First-principles data

crystal  symmetry  system  method  remark  result
Mg3Nb6O11  P-3m1, No. 164  B replacing O (B_O) (next to 1 Mg and 3 Nb), on 1 of 22 sublattice sites  DFT-HSE06  doubtful: it includes the strain energy of another functional's geometry  energy of substitution 7.39 eV
Fe8Co2Si  C2/m, No. 12  -  PET-OMat-S (machine-learned potential)  -  E_form -0.10 eV per atom
Rb2CuCl2Br2  P2_1/c, No. 14  Ga replacing Cu (Ga_Cu), on 1 of 4 sublattice sites  Hartree-Fock  doubtful  net spin magnetization integrated over the cell 2 μ_B; maximum local spin moment 0.917 μ_B
Cs4F3Br  Pmmm, No. 47  -  rMS-RPBEl  doubtful  orientationally averaged effective hole mass (harmonic average) 2.148 m0
Co4ZnGa3  P4/mmm  (110) surface, 10.0 Å film  DFT-HSE06  -  work function 4.69 eV
TaVMn2Ir2Al2  P-4m2, No. 115  neutral antisite Ir on the vanadium sublattice (Ir_V), 32-atom cell, μi = μi(pure element)  DFT-r2SCAN  -  ΔEf 1.93 eV
ordered InGa0.5Al0.5O3  R-3, No. 148  -  DFT-r2SCAN  -  orientationally averaged effective hole mass (harmonic average) 1.460 m0; VRH shear modulus G 95.15 GPa; Young's modulus (Voigt–Reuss–Hill average) 240.7 GPa; elastic tensor component C11 376.3 GPa; elastic tensor component C12 167.4 GPa; elastic tensor component C13 72.38 GPa
Si2CN4  Aea2, No. 41  Ni replacing Si (Ni_Si), dopant: Ni, 12.5%  DFT-HSE06  -  calculated maximum gap around the Fermi energy 2.737 eV; calculated HOMO-LUMO gap 0.321 eV; net spin magnetization integrated over the cell 4 μ_B; maximum local spin moment 1.909 μ_B
Ti3AlC  R-3m, No. 166  Cd replacing Al (Cd_Al), on 1 of 7 sublattice sites  PET-MAD-S 1.6 (machine-learned potential)  -  energy of substitution 0.71 eV
Co (cobalt metal)  P6/mmm, No. 191  (0001) facet, film thickness 5.6 Å  DFT-PBEsol  -  magnetization M 1.73 Bohr magnetons per atom
Sr2P2O7 (strontium diphosphate)  C2/m, No. 12  (110) facet, film thickness 17.0 Å  HSE12s  -  calculated minimum direct energy gap 5.918 eV
(010) NbTi5C6 surface  C2/m, No. 12  film thickness 13.8 Å  v2-sregTM  -  work function 3.88 eV
Pt3Se4  R-3m, No. 166  Cl replacing Se (Cl_Se) (site 2 of 2), on 1 of 16 sublattice sites  vdW-DF3-opt1  -  density of states N(E) averaged over approximately EF ± 0.4 eV 0.338 states/eV per atom
ScNi6Ge4  P-6m2, No. 187  Ga replacing Ge (Ga_Ge) (9-fold site), on 1 of 12 sublattice sites  DFT-r2SCAN  -  energy of substitution 0.06 eV
(001) Pd6NiIn5 surface  Immm, No. 71  film thickness 6.5 Å  BEEF-vdW  -  work function 4.45 eV
CdIn2SnO6  R3, No. 146  neutral antisite Cd on the In sublattice (Cd_In) (site 2 of 2), simulation box of 30 atoms  MVS  doubtful: the moment doesn't fit the electron count, so bands are partly filled on this k-mesh  net spin magnetization integrated over the cell 1.107 μ_B; maximum local spin moment 0.130 μ_B